DFT results

At the HSE12s level, a (100)-oriented MgTi$_2$Pt$_2$ surface (P4/mbm) (11.3 Å film) shows a calculated band-gap energy of 0.00 eV.
At the r²SCAN+rVV10 level, wollastonite-type CaGeO$_3$ shows a formation energy per atom of -2.57 eV per atom. As measured, it has a formation enthalpy of -1285.3 kJ/mol (triclinic, 298 K).